Compound	Symmetry	Case	Method	Calculated band gap [eV]	measured
CuInTe2	Pmn21	+1.5% biaxial strain in the (001) plane	HISS	0.75	unstrained CuInTe2 (I-42d): band gap 0.96 eV (approximate)
monoclinic Ni2CuS6	C2/m	-	r²SCAN+D3(BJ)	0.00	-